Simulation summary

According to r2SCAN, YAgCdP2 (P3m1) (gap: HSE06, wavelength: 589, thickness: 500) has a calculated Kane energy E_P of the lowest direct interband transition of 2.23 eV. According to r2SCAN, trigonal YAgZnP2 (P3m1, trigonal) (gap: HSE06, wavelength: 589, thickness: 500) has a calculated Kane energy E_P of the lowest direct interband transition of 1.68 eV.